Simulation summary

Within WC, lithium calcium aluminium fluoride (P312, #149) (remark: doubtful: it includes the strain energy of another functional's geometry) is found to have an energy relative to the P-31c order of 0.639 meV/atom.